{"compound": "In3Rh9Y3Si2", "space_group": "P-62m", "method": "DFT (r2SCAN)", "remark": "metallic, and in good metals electrons carry most of the heat", "Pugh's ratio B/G": 2.52, "longitudinal wave speed c_L [km s⁻¹]": 5.12, "transverse acoustic velocity [km s⁻¹]": 2.61, "mean sound velocity v_m [km s⁻¹]": 2.92, "Debye temperature T_D [K]": 339, "theoretical minimum κ_L [W m⁻¹ K⁻¹]": 0.87}
{"compound": "Sn4PtIr3Mg2", "space_group": "P-4m2", "method": "DFT (r2SCAN)", "remark": "metallic, and in good metals electrons carry most of the heat", "Pugh's ratio B/G": 4.81, "longitudinal wave speed c_L [km s⁻¹]": 3.83, "transverse acoustic velocity [km s⁻¹]": 1.54, "mean sound velocity v_m [km s⁻¹]": 1.75, "Debye temperature T_D [K]": 190, "theoretical minimum κ_L [W m⁻¹ K⁻¹]": 0.52}
{"compound": "Zn5Ag4Rh", "space_group": "P4/mmm", "method": "DFT (r2SCAN)", "remark": "metallic, and in good metals electrons carry most of the heat", "Pugh's ratio B/G": 2.94, "longitudinal wave speed c_L [km s⁻¹]": 4.23, "transverse acoustic velocity [km s⁻¹]": 2.04, "mean sound velocity v_m [km s⁻¹]": 2.30, "Debye temperature T_D [K]": 277, "theoretical minimum κ_L [W m⁻¹ K⁻¹]": 0.76}
{"compound": "MoNb2Te2Se4", "space_group": "R3m", "method": "r2SCAN+rVV10", "remark": "metallic, and in good metals electrons carry most of the heat", "Pugh's ratio B/G": 1.66, "longitudinal wave speed c_L [km s⁻¹]": 3.40, "transverse acoustic velocity [km s⁻¹]": 1.97, "mean sound velocity v_m [km s⁻¹]": 2.18, "Debye temperature T_D [K]": 227, "theoretical minimum κ_L [W m⁻¹ K⁻¹]": 0.50}
{"compound": "NiV3Zr2", "space_group": "R-3m", "method": "DFT (r2SCAN)", "remark": "metallic, and in good metals electrons carry most of the heat", "Pugh's ratio B/G": 2.77, "longitudinal wave speed c_L [km s⁻¹]": 5.38, "transverse acoustic velocity [km s⁻¹]": 2.66, "mean sound velocity v_m [km s⁻¹]": 2.98, "Debye temperature T_D [K]": 353, "theoretical minimum κ_L [W m⁻¹ K⁻¹]": 0.94}
{"compound": "D024 Pd3Th", "method": "DFT (r2SCAN)", "remark": "metallic, and in good metals electrons carry most of the heat", "Pugh's ratio B/G": 2.82, "longitudinal wave speed c_L [km s⁻¹]": 4.22, "transverse acoustic velocity [km s⁻¹]": 2.07, "mean sound velocity v_m [km s⁻¹]": 2.33, "Debye temperature T_D [K]": 262, "theoretical minimum κ_L [W m⁻¹ K⁻¹]": 0.66}
{"compound": "Sn2Ag4Te5", "space_group": "R-3m", "method": "r2SCAN+rVV10", "remark": "metallic, and in good metals electrons carry most of the heat", "Pugh's ratio B/G": 5.72, "longitudinal wave speed c_L [km s⁻¹]": 3.00, "transverse acoustic velocity [km s⁻¹]": 1.13, "mean sound velocity v_m [km s⁻¹]": 1.28, "Debye temperature T_D [K]": 124, "theoretical minimum κ_L [W m⁻¹ K⁻¹]": 0.31}
{"compound": "C10H22Cl6Ga2Se2", "space_group": "P-1", "method": "r2SCAN+rVV10", "Pugh's ratio B/G": 2.13, "longitudinal wave speed c_L [km s⁻¹]": 2.93, "transverse acoustic velocity [km s⁻¹]": 1.58, "mean sound velocity v_m [km s⁻¹]": 1.76, "Debye temperature T_D [K]": 228, "theoretical minimum κ_L [W m⁻¹ K⁻¹]": 0.64}
{"compound": "Sr2CoWO6", "space_group": "P21/c", "method": "r2SCAN+U", "Pugh's ratio B/G": 2.29, "longitudinal wave speed c_L [km s⁻¹]": 5.88, "transverse acoustic velocity [km s⁻¹]": 3.09, "mean sound velocity v_m [km s⁻¹]": 3.45, "Debye temperature T_D [K]": 443, "theoretical minimum κ_L [W m⁻¹ K⁻¹]": 1.2}
{"compound": "LuPd2Si", "space_group": "Pnma", "method": "DFT (r2SCAN)", "remark": "metallic, and in good metals electrons carry most of the heat", "Pugh's ratio B/G": 2.50, "longitudinal wave speed c_L [km s⁻¹]": 4.66, "transverse acoustic velocity [km s⁻¹]": 2.38, "mean sound velocity v_m [km s⁻¹]": 2.66, "Debye temperature T_D [K]": 309, "theoretical minimum κ_L [W m⁻¹ K⁻¹]": 0.80}
{"compound": "C26H22N6", "space_group": "P-1", "method": "r2SCAN+rVV10", "Pugh's ratio B/G": 1.72, "longitudinal wave speed c_L [km s⁻¹]": 4.11, "transverse acoustic velocity [km s⁻¹]": 2.35, "mean sound velocity v_m [km s⁻¹]": 2.61, "Debye temperature T_D [K]": 375, "theoretical minimum κ_L [W m⁻¹ K⁻¹]": 1.1}
{"compound": "cheremnykhite (V2Zn3Pb3TeO14)", "method": "DFT (r2SCAN)", "Pugh's ratio B/G": 2.73, "longitudinal wave speed c_L [km s⁻¹]": 3.90, "transverse acoustic velocity [km s⁻¹]": 1.94, "mean sound velocity v_m [km s⁻¹]": 2.17, "Debye temperature T_D [K]": 265, "theoretical minimum κ_L [W m⁻¹ K⁻¹]": 0.73}
{"compound": "SrCa19", "space_group": "P4/mmm", "method": "DFT (r2SCAN)", "remark": "metallic, and in good metals electrons carry most of the heat", "Pugh's ratio B/G": 1.96, "longitudinal wave speed c_L [km s⁻¹]": 4.27, "transverse acoustic velocity [km s⁻¹]": 2.35, "mean sound velocity v_m [km s⁻¹]": 2.62, "Debye temperature T_D [K]": 222, "theoretical minimum κ_L [W m⁻¹ K⁻¹]": 0.40}
{"compound": "AlNi9Ti2", "space_group": "P4/mmm", "method": "DFT (r2SCAN)", "remark": "metallic, and in good metals electrons carry most of the heat", "Pugh's ratio B/G": 2.02, "longitudinal wave speed c_L [km s⁻¹]": 6.60, "transverse acoustic velocity [km s⁻¹]": 3.61, "mean sound velocity v_m [km s⁻¹]": 4.02, "Debye temperature T_D [K]": 535, "theoretical minimum κ_L [W m⁻¹ K⁻¹]": 1.5}
{"compound": "Au3Sc2La", "space_group": "P4/mmm", "method": "DFT (r2SCAN)", "remark": "metallic, and in good metals electrons carry most of the heat", "Pugh's ratio B/G": 3.16, "longitudinal wave speed c_L [km s⁻¹]": 3.63, "transverse acoustic velocity [km s⁻¹]": 1.71, "mean sound velocity v_m [km s⁻¹]": 1.93, "Debye temperature T_D [K]": 206, "theoretical minimum κ_L [W m⁻¹ K⁻¹]": 0.51}
{"compound": "Cu4La3P4O2", "space_group": "I4/mmm", "method": "DFT (r2SCAN)", "remark": "metallic, and in good metals electrons carry most of the heat", "Pugh's ratio B/G": 1.93, "longitudinal wave speed c_L [km s⁻¹]": 5.10, "transverse acoustic velocity [km s⁻¹]": 2.82, "mean sound velocity v_m [km s⁻¹]": 3.15, "Debye temperature T_D [K]": 365, "theoretical minimum κ_L [W m⁻¹ K⁻¹]": 0.91}